{"compound": "Ti3Au3C2", "space_group": "P63/mmc", "method": "DFT (r2SCAN)", "density ρ [g/cc]": 11.25, "E_hull (compound itself excluded from the hull) [meV atom⁻¹]": -13, "cohesive energy (E_coh) [eV atom⁻¹]": 5.61, "density of states at the Fermi energy [per eV per atom]": 0.34}
{"compound": "Ga2Fe2Ac3LaO12", "space_group": "R32", "method": "DFT (r2SCAN)", "density ρ [g/cc]": 8.48, "E_hull (compound itself excluded from the hull) [meV atom⁻¹]": 11, "cohesive energy (E_coh) [eV atom⁻¹]": 6.05}
{"compound": "thorium mercury telluride (Th2HgTe)", "space_group": "Fm-3m", "method": "r2SCAN+rVV10", "density ρ [g/cc]": 11.68, "E_hull (compound itself excluded from the hull) [meV atom⁻¹]": 179, "cohesive energy (E_coh) [eV atom⁻¹]": 4.55, "density of states at the Fermi energy [per eV per atom]": 1.06}
{"compound": "molybdenum rhenium arsenide (MoRe2As7)", "space_group": "I4/mmm", "method": "r2SCAN+rVV10", "density ρ [g/cc]": 9.77, "E_hull (compound itself excluded from the hull) [meV atom⁻¹]": -53, "cohesive energy (E_coh) [eV atom⁻¹]": 4.56}
{"compound": "BaSnTeIF", "space_group": "P4/nmm", "method": "optB86b-vdW", "density ρ [g/cc]": 5.57}
{"compound": "zinc beryllium sulfide (ZnBeS2)", "space_group": "I-42d", "method": "DFT (r2SCAN)", "density ρ [g/cc]": 3.42, "E_hull (compound itself excluded from the hull) [meV atom⁻¹]": 13, "cohesive energy (E_coh) [eV atom⁻¹]": 3.88}
{"compound": "TcCdAg23Sb7O32", "space_group": "C2", "method": "DFT (r2SCAN)", "density ρ [g/cc]": 7.61, "E_hull (compound itself excluded from the hull) [meV atom⁻¹]": 50, "cohesive energy (E_coh) [eV atom⁻¹]": 3.64}
{"compound": "Cs2Ba2SrO4", "space_group": "C2/m", "method": "r2SCAN+rVV10", "density ρ [g/cc]": 5.16, "E_hull (compound itself excluded from the hull) [meV atom⁻¹]": 171, "cohesive energy (E_coh) [eV atom⁻¹]": 4.31}
{"compound": "BaTa7Ru4 intermetallic", "space_group": "P4/nmm", "method": "DFT (r2SCAN)", "density ρ [g/cc]": 12.37, "cohesive energy (E_coh) [eV atom⁻¹]": 7.08, "density of states at the Fermi energy [per eV per atom]": 0.628}
{"compound": "lanthanum yttrium hafnium nitride (La3Y2Hf5N10)", "space_group": "C2/m", "method": "DFT (r2SCAN)", "density ρ [g/cc]": 9.81, "E_hull (compound itself excluded from the hull) [meV atom⁻¹]": 20, "cohesive energy (E_coh) [eV atom⁻¹]": 6.83, "density of states at the Fermi energy [per eV per atom]": 0.24}
{"compound": "KC4Bi2Se", "space_group": "P2/m", "method": "r2SCAN+rVV10", "density ρ [g/cc]": 5.70, "E_hull (compound itself excluded from the hull) [meV atom⁻¹]": 49, "cohesive energy (E_coh) [eV atom⁻¹]": 5.22, "density of states at the Fermi energy [per eV per atom]": 0.07}
{"compound": "potassium nickel oxide (KNi4O8)", "space_group": "R-3m", "method": "r2SCAN+U+rVV10", "density ρ [g/cc]": 3.86}
{"compound": "Tl3Hg2Nb3O14", "space_group": "R-3m", "method": "DFT (r2SCAN)", "density ρ [g/cc]": 8.61, "cohesive energy (E_coh) [eV atom⁻¹]": 4.73}
{"compound": "indium aluminum fluoride (InAlF4)", "space_group": "Cmcm", "method": "DFT (r2SCAN)", "density ρ [g/cc]": 4.02, "cohesive energy (E_coh) [eV atom⁻¹]": 4.73}
{"compound": "calcium rhenium nitride (Ca4ReN4)", "space_group": "P-1", "method": "DFT (r2SCAN)", "density ρ [g/cc]": 4.85, "E_hull (compound itself excluded from the hull) [meV atom⁻¹]": 76, "cohesive energy (E_coh) [eV atom⁻¹]": 4.82}
{"compound": "Mg4CrZn5Sn6As16", "space_group": "P-4", "method": "r2SCAN+rVV10", "density ρ [g/cc]": 4.90, "E_hull (compound itself excluded from the hull) [meV atom⁻¹]": 114, "cohesive energy (E_coh) [eV atom⁻¹]": 3.03, "density of states at the Fermi energy [per eV per atom]": 0.32}
{"compound": "Mo2COS", "space_group": "Cmcm", "method": "DFT (r2SCAN)", "density ρ [g/cc]": 6.09, "E_hull (compound itself excluded from the hull) [meV atom⁻¹]": 628, "cohesive energy (E_coh) [eV atom⁻¹]": 5.28, "density of states at the Fermi energy [per eV per atom]": 0.66}
{"compound": "Pt8GeB3", "space_group": "P-3m1", "method": "DFT (r2SCAN)", "density ρ [g/cc]": 16.37, "E_hull (compound itself excluded from the hull) [meV atom⁻¹]": 142, "cohesive energy (E_coh) [eV atom⁻¹]": 5.84, "density of states at the Fermi energy [per eV per atom]": 0.24}
{"compound": "In2Se5", "space_group": "P212121", "method": "r2SCAN+D4", "density ρ [g/cc]": 5.10, "E_hull (compound itself excluded from the hull) [meV atom⁻¹]": 29}
{"compound": "RuSn2SrBa3O10", "space_group": "Cmmm", "method": "DFT (r2SCAN)", "density ρ [g/cc]": 6.77, "E_hull (compound itself excluded from the hull) [meV atom⁻¹]": 31, "cohesive energy (E_coh) [eV atom⁻¹]": 5.27, "density of states at the Fermi energy [per eV per atom]": 0.13}
{"compound": "Th3O4Te2", "space_group": "I4/mmm", "method": "r2SCAN+rVV10", "density ρ [g/cc]": 9.22, "E_hull (compound itself excluded from the hull) [meV atom⁻¹]": 10, "cohesive energy (E_coh) [eV atom⁻¹]": 7.30}
{"compound": "SrCa3O4", "space_group": "Pm-3m", "method": "DFT (r2SCAN)", "density ρ [g/cc]": 3.83, "E_hull (compound itself excluded from the hull) [meV atom⁻¹]": 45, "cohesive energy (E_coh) [eV atom⁻¹]": 5.54}
{"compound": "ZrAcO2N", "space_group": "Pnma", "method": "DFT (r2SCAN)", "density ρ [g/cc]": 8.24, "E_hull (compound itself excluded from the hull) [meV atom⁻¹]": -11, "cohesive energy (E_coh) [eV atom⁻¹]": 6.97}
{"compound": "ThNCl (thorium nitride chloride)", "space_group": "R-3m", "method": "r2SCAN+rVV10", "density ρ [g/cc]": 7.08, "cohesive energy (E_coh) [eV atom⁻¹]": 6.59}